Calculated properties

AlAuCa (Pnma), at the r2SCAN equilibrium geometry, lattice constants ordered b < a < c by LAK + Boltzmann transport with a constant relaxation time (remark: the same calculation in r2SCAN missed its lab check on Hall coefficients for a constant mean free path) -> ordinary low-field Hall coefficient RH for B ∥ a at 295 K (negative for electrons) 3.06 ×10⁻¹⁰ m³/C, low-field Hall coefficient R0 for H ∥ b at T = 295 K -1.34 ×10⁻¹⁰ m³/C, ordinary weak-field Hall coefficient at 295 K with the field along the c axis (negative for electron-like carriers) 2.63 ×10⁻¹⁰ m³/C, directional mean of the ordinary Hall coefficient for ωcτ ≪ 1 at 295 K (RH < 0 for electrons) 1.45 ×10⁻¹⁰ m³/C
bare Cu(111) versus methylated amorphous SiO2 (a model of SiOCH), with 2.8 Si-CH3 and 1.4 OH per nm², initial uptake of RuO4 after the inhibitor bis(dimethylamino)dimethylsilane (100 Pa; a layer with a one-molecule gap in each cell wherever it stays, which leaves SiOCH with none), under 10 Pa of precursor by transition-state theory on rev-vdW-DF2//r2SCAN+rVV10 (no better than guessing on published processes) (remark: this method missed its lab check on sticking probabilities; first steps on ideal surfaces, not a film's selectivity; one patch of a glass that a learned potential made; the slab may have a lower form; this approach missed its lab check on selectivity; uptake on Cu(111) may be too high; uptake on SiOCH may be too low) -> log10 of the uptake selectivity for Cu(111) over SiOCH (ratio of rates) at 150 °C 13.8, log10 of the uptake selectivity for Cu(111) over SiOCH (ratio of rates) at 250 °C 11.9, log10 of the uptake selectivity for Cu(111) over SiOCH (ratio of rates) at 350 °C 10.6
Mg6/W(110), minimum-energy surface-parallel geometry by r2SCAN+rVV10 -> minimum intra-cluster Mg-Mg bond length 3.03 Å, closest contact with a surface W atom 2.78 Å, Bader charge transfer from the cluster to the support (positive when the cluster loses electrons) 6.93 e, cluster net spin magnetic moment from Hirshfeld analysis 0.0 μ_B, energy to detach the cluster from the support with its shape held frozen (positive if bound) 13.20 eV
amorphous In-Ga-Zn-O (In:Ga:Zn = 1:1:4), O atom (bonded to 1 In and 3 Zn; 3.52 Å from the defect) at an O vacancy (charge +2; the missing O was bonded to 1 In and 3 Zn; nearest metals In at 2.0 Å, Zn at 2.4 Å, Zn at 2.4 Å, Zn at 2.5 Å and Zn at 3.1 Å) by LAK on r2SCAN geometries (remark: such values missed their lab check; a learned potential made the glass) -> ¹⁷O quadrupole coupling C_Q (eQV_zz/h) 1.36 MHz
rutile germanium(IV) oxide (P4_2/mnm), F in an interstitial position (F_i) by HSE06 (remark: a lower state may be missing; a charge may not be stable; a further charge may be stable; this method missed its lab check) -> max. stable charge state q 1 e
isolated neutral Sr–Pb atom pair, lowest-energy electronic solution found, head-on encounter, energy as ECM by scalar-relativistic ωB97M-V (remark: not checked against measurements; lacks spin-orbit coupling, which matters here) -> minimum interatomic separation R_min in a collision at 1 eV 2.470 Å, minimum interatomic separation R_min in a collision at 3 eV 2.258 Å, minimum interatomic separation R_min in a collision at 10 eV 1.910 Å, minimum interatomic separation R_min in a collision at 30 eV 1.596 Å, minimum interatomic separation R_min in a collision at 100 eV 1.262 Å
the gas-phase dissociative ionization e⁻ + WH2F4 → WH2F3 + F⁺ + 2 e⁻ by ωB97M-V//ωB97X-D3(BJ) (remark: not checked against measurements) -> 0 K thermochemical limit for the reaction 22.21 eV
SiHCl3 adsorbed on hydroxylated monoclinic ZrO2(-111), with 4.5 bridging OH per nm², coverage 0.75 per nm², reacted: split into SiHCl2 (on O and Zr) and Cl (on Zr), 1 Si-Cl bond opened by RPBE-D3//r2SCAN+rVV10 (remark: not checked against measurements; other products may be lower) -> adsorption energy of the reacted state relative to the gas-phase molecule (negative if exothermic) -1.66 eV
beta-Si3N4 (P63/m), Sb on N's site, charge -1, spin 1/2, on the N site with 3 Si at a mean 1.74 Å, about Cs symmetry, nucleus: N with 3 Si at 1.68 to 1.83 Å, 1.83 Å from the atom with the most spin, mean of 2 alike by PBEsol on HSE06 geometries (remark: this charge is never the stable one) -> isotropic ¹⁴N hfcc 54.0 MHz, axial part b of the ¹⁴N hyperfine interaction (A∥ = a_iso + 2b) 3.54 MHz, ¹⁴N quadrupole coupling constant e²qQ/h -1.73 MHz, atomic spin population (Voronoi partitioning) 0.093 electrons
isolated neutral Ca–Rb atom pair, lowest electronic state found, relative to the separated-atom limit by scalar-relativistic CCSD(T) (remark: not checked against measurements) -> interaction energy at a separation of 2.6 Å 2.122 eV, interaction energy at a separation of 2.8 Å 1.475 eV, interaction energy at a separation of 3 Å 0.978 eV, interaction energy at a separation of 3.25 Å 0.527 eV, interaction energy at a separation of 3.5 Å 0.232 eV, interaction energy at a separation of 3.75 Å 0.057 eV
the reaction Ru(acac)2(CO)2* → Ru(CH3C(O)CHC(CH2)O)(acac)(CO)2* + H* on Ru(0001) precovered with 12.6 Si per nm², 1.59 nm² cell, acac: acetylacetonate by RPBE//rev-vdW-DF2 (remark: the layer has a lower arrangement that the search missed; the barrier may be far too high, as the path may not begin at the reactant's lowest pose; the surface itself rearranges; the layer rearranges into a lower form than its reference; the search may have missed a lower arrangement of the layer; only an estimate, as no saddle converged; it binds differently on the clean surface) -> transition-state energy relative to that on the clean surface, both referenced to the gas phase 1.62 eV
isolated slab with 7 metal-atom layers built from bulk ferroelectric Pca21 HfO2 in the (011) orientation, c as the polar axis, unpassivated by r2SCAN on r2SCAN+rVV10 geometries (remark: not checked against measurements; it may have no barrier to the lower form; only metastable) -> vacuum level difference between the polar faces (positive minus negative) -2.07 eV
CH3OH adsorbed on Si-terminated PtSi(011) (axes b < a < c) by rev-vdW-DF2 -> closest O(ads)–Si(surf) contact 1.90 Å, longest C–H bond in the adsorbed species 1.10 Å, C–O bond length in the adsorbate 1.48 Å, O–H bond length in the adsorbate 0.99 Å
Gd-doped antipolar orthorhombic Pbca ZrO2 with 6.25% Gd on the cation sites and 1.56% charge-compensating O vacancies on the O sites, on a (111) polar-phase template at -1% epitaxial strain, in its own energetically favored orientation, one Zr30Gd2O63 quasirandom configuration by HSE06 on r2SCAN+rVV10 geometries (remark: not checked against measurements; 4f levels left out) -> calculated band gap (counting any defect levels) 4.86 eV
Rh(EtCp)(cod)/purge/O2/purge/CH3OH/purge recipe for thermal ALD of Rh on Rh(111), doses: 10 Pa for 2 s then 100 Pa for 10 s then 100 Pa for 10 s, with 5 s purges, cod: 1,5-cyclooctadiene by a mean-field microkinetic model on rev-vdW-DF2 (worse than guessing on published processes) (remark: this model missed its lab check; the model has no sink for the precursor's carbon, so any that stays limits growth; self-limited growth) -> net Rh atom uptake per ALD cycle at 200 °C 0.57 atoms/nm², net Rh atom uptake per ALD cycle at 300 °C 1.2 atoms/nm², net Rh atom uptake per ALD cycle at 400 °C 1.2 atoms/nm²
hydroxylated hexagonal La2O3(0001) (10.0 OH/nm²), N atom (in C9H17N2Zr; bonded to 2 C and Zr; accepting an H bond from O; one of 2 alike) of the adsorbed product of the step O-H* + ZrCp(NMe2)3 → O-Zr(C5H5)(NMe2)2* + HNMe2, 0.83 nm⁻² coverage by r2SCAN on r2SCAN+rVV10 geometries (remark: one of several forms of this termination; the surface is metastable, as it has a lower form; the product may have lower forms; a little less sure, as it converged slowly) -> Bader charge of N with the core hole (hole charge included) -1.20 e, number of electrons gained by the adsorbate on core-hole formation from Bader analysis, which overestimates the charge transfer 0.17
gaseous SiCl2(OiPr)⁺, singlet, cation of: dichloro(isopropoxo)silicon by ωB97X-D3(BJ) -> Si partial atomic charge (Hirshfeld) 0.67 e, charge on each chlorine atom by Hirshfeld partitioning 0.09 e, sum of Hirshfeld atomic charges over the isopropoxido ligand 0.13 e
Ga4Pt13Y6 (Im-3m), r2SCAN-relaxed structure by HSE06 + Boltzmann transport with a constant mean free path (remark: the same calculation in r2SCAN missed its lab check; the mean Hall coefficient's sign depends on the scattering that is assumed) -> single-band carrier concentration at 295 K from the absolute value of the mean RH 3.16 ×10²² cm⁻³, Hall mobility at 295 K normalized to a 1 nm mean free path 0.627 cm²/Vs
surface formed by adsorbing HF on bare rutile TiO2(110) at an areal density of 0.9 nm⁻², reaction HF(g) → HF(surface, split or whole), surface unit cell of 1.15 nm² by r2SCAN+rVV10 (remark: not checked against measurements; sensitive to the slab's thickness) -> coverage-averaged reaction energy, 0 → this coverage -1.72 eV
the gas-phase dissociative electron attachment e⁻ + PPhCl2 → PCl2⁻ + Ph by r2SCAN-D4//ωB97X-D3(BJ) (remark: not checked against measurements) -> 0 K thermochemical limit for the reaction 1.69 eV
reaction Ta(N(CH3)2)3(NH2)* → Ta(HN(CH3)2)(N(CH3)2)2(NH)* on N-terminated ε-TaN(10-11) by RPBE//rev-vdW-DF2 -> intrinsic activation energy of the surface step, from the adsorbed reactant 1.59 eV
a-Al2O3 on a-SiO2, O atom (bonded to 1 Si at 1.69 Å and 2 Al at 1.76 to 1.91 Å; 2.5 Å from the defect's centre; 1.0 Å into the amorphous Al2O3 from the interface) at an O vacancy with added H (charge +1; 0.3 Å into the amorphous Al2O3 from the interface) in a stack by HSE06 (remark: one small model of the interface; includes a wider rearrangement of the stack) -> ground-state O partial charge from intrinsic atomic orbitals -0.88 e
the 180° domain wall on (10-10) in wurtzite Al0.926Ca0.037Hf0.037N, the zigzag inversion boundary IDB*, one random arrangement of 216 sites by LDA on r2SCAN+rVV10 geometries (remark: not checked against measurements) -> domain wall formation energy per unit area 220 mJ/m², average barrier to domain-wall displacement by one step with the wall constrained to stay planar 468 mJ/m²
antipolar orthorhombic (Pbca) ZrO2 with Zn on 3.12% of the cation sites and compensating vacancies on 1.56% of the O sites, stress-free, one quasi-random Zr31ZnO63 cell by PBEsol (remark: not checked against measurements) -> shortest cell edge in the pseudocubic setting 5.019 Å, intermediate axis length of the pseudocubic unit cell 5.083 Å, longest cell edge in the pseudocubic setting 5.240 Å
molybdenum (Im-3m), Se on Mo's site at the coherent twin boundary on (112) by r2SCAN (remark: not checked against measurements) -> E_seg at the site nearest the fault plane, negative for binding -0.276 eV, E_seg at the most stable site near the fault, negative for binding -0.525 eV
amorphous In-Ga-Zn-O (In:Ga:Zn = 5:1:6), O atom (bonded to 1 In and 3 Zn; 2.62 Å from the defect) at interstitial H (charge -1; as a hydroxyl; nearest metals Zn at 2.4 Å, Zn at 2.5 Å, In at 2.6 Å, In at 2.6 Å and In at 3.1 Å) by LAK on r2SCAN geometries (remark: such values missed their lab check; a learned potential made the glass; it may ionize in a larger cell; metals trap two of the electrons, and in HSE06 such forms are almost never as stable as charge +1; includes a lasting rearrangement of the glass) -> ¹⁷O quadrupole coupling C_Q (eQV_zz/h) -1.45 MHz
amorphous SiO2 with 4.1 OH/nm², tetrakis(dimethylamido)hafnium adsorbed on a full inhibitor layer of CF3COOH (bound by CF3COOH + OH* → C2O2F3* + H2O; 3.4 per nm²), less one molecule per cell,, 1.45 nm² surface unit cell by HSE06-D3(BJ)//r2SCAN+rVV10 (remark: not checked against measurements; one patch of a glass that a learned potential made; the slab has a lower form) -> E_ads of the molecule (negative = bound) -0.68 eV
N on O's site in amorphous In-Ga-Zn oxide (In:Ga:Zn = 3:1:2), at an O site originally bonded to In at 2.10 Å, In at 2.18 Å, In at 2.21 Å, In at 2.27 Å, Fermi level at the conduction band minimum, against ½N2 and ½O2 by r2SCAN (remark: a learned potential made the glass; not checked against measurements, and a related check on crystals missed; one site in one model) -> E_form, charge state -1 4.42 eV
gas-phase dissociation Al(MeCp)Me2 → Al(MeCp)Me + CH3 by B2GP-PLYP-D3(BJ)//ωB97X-D3(BJ) (remark: not checked against measurements) -> ΔE_diss(0 K) 3.24 eV
dissociative ionization of gaseous CF3OH into CF3O + H⁺ + 2 e⁻ by electron impact, parent molecule: trifluoromethanol by r2SCAN-D4//ωB97X-D3(BJ) -> 0 K thermochemical limit for the reaction 18.41 eV
O vacancy near the interface of HfO2/SiO2 on Si(001), first SiO2/a-HfO2 interface (no. 2), 1.6 Å inside the HfO2, site coordination 3 Hf by HSE06 (remark: one site in one model) -> net spin magnetic moment in charge state +1 1 μ_B, shortest Hf–Hf internuclear distance across the vacancy with defect charge q = +1 3.56 Å, largest atomic Hirshfeld spin population, on Hf, charge state +1 0.46 μ_B
N on O's site in amorphous In-Ga-Zn oxide (In:Ga:Zn = 10:1:1), at an O site originally bonded to Ga at 1.84 Å, In at 2.04 Å, In at 2.14 Å, Fermi level at the conduction band minimum, against ½N2 and ½O2 by HSE06 (remark: a learned potential made the glass; not checked against measurements, and a related check on crystals missed; a single hole may be bound too weakly; one site in one model) -> E_form, charge state 0 4.70 eV